First-principles data

We ran HSE06@PBE on lithium sodium tantalum selenide (LiNaTa₂Se₆) (Amm2) and found that its theoretical Eg is 1.9 eV.

When BiCd₂CsRbSb (Pma2) (2/2 SL) is calculated with DFT (PBEsol), the theoretical Eg is 0.0 eV.

When Bi₂HgNa₂Sr₂Zn (P4̄m2) (1/1 SL) is calculated with HSEsol, the theoretical Eg is 0.4 eV.

When Ag₄AsBi₂PSr₄ (P3m1) (1/1 SL) is calculated with HSE06 hybrid DFT, the theoretical Eg is 0.0 eV.

We ran PBEsol+D3 on montroydite (HgO) (Pnma) and found that its theoretical Eg is 1.1 eV. In experiments on HgO (Pnma), the band gap is 2.21 eV (300 K).

We ran DFT (PBEsol) on GeLa₄PTe₂ (Cmmm) and found that its theoretical Eg is 0.0 eV.

When Ge₂Hg₂SSe (P2₁/m) (2/2 SL) is calculated with HSE06 hybrid DFT, the theoretical Eg is 0.0 eV.

When ClIO₄Pb₂Sb₂ (Amm2) is calculated with DFT-LDA, the theoretical Eg is 1.8 eV.

When AgAuO₄P₂ (Pm) (2/2 SL) is calculated with DFT-LDA (remark: doubtful: it relaxed to a cell whose proportions differ from the given one's by over 8%), the theoretical Eg is 0.0 eV.

When magnesium yttrium carbide (MgY₃C) (Pm3̄m) is calculated with HSE06 hybrid DFT, the theoretical Eg is 0.0 eV.

We ran r2SCAN-L on epsilon carbide (CFe₃) and found that its theoretical Eg is 0.0 eV. As measured, CFe3 (Pnma) has a band gap of 0 eV (a metal, no gap).

We ran DFT (PBEsol) on Fe2Co4ZnSi (P4/nmm) (2 + 2 superlattice) and found that its theoretical Eg is 0.0 eV.

We ran r2SCAN+D3(BJ)-ATM on LuLa3O (Pm-3m) and found that its theoretical Eg is 0.0 eV.

We ran r2SCAN+SOC on MgHfZrIn intermetallic (Pmmm) (2/2 SL) and found that its theoretical Eg is 0.0 eV.

When ZnAsP (I212121) is calculated with HSE06 hybrid DFT, the theoretical Eg is 1.3 eV.

We ran HSE06 hybrid DFT on Ni4BC (P-3m1) (2 + 2 superlattice) and found that its theoretical Eg is 0.0 eV.

We ran HSE06 hybrid DFT on YPdAsP (P4/nmm) and found that its theoretical Eg is 0.0 eV.

When Nb6GeSb (Pm-3) (1 + 1 superlattice) is calculated with LAK, the theoretical Eg is 0.0 eV.

We ran rev-vdW-DF2 on Ag₄BiSb (F4̄3m) and found that its theoretical Eg is 0.0 eV.

When Ge₃SiTaZr (Pmm2) (1/1 SL) is calculated with HISS, the theoretical Eg is 0.0 eV.

We ran r2SCAN+rVV10 on Ag₃Al intermetallic (Pmmn) and found that its theoretical Eg is 0.0 eV.

We ran DFT (PBEsol) on Al6BiSbTe4 (P4/mmm) (1 + 1 superlattice) and found that its theoretical Eg is 0.0 eV.

We ran HSE06 hybrid DFT on Mo₂FeCoIr₄ intermetallic (Pmmm) (1/1 SL) and found that its theoretical Eg is 0.0 eV.

When Ta2Rh2CuAu (P4mm) (1 + 1 superlattice) is calculated with mBEEF, the theoretical Eg is 0.0 eV.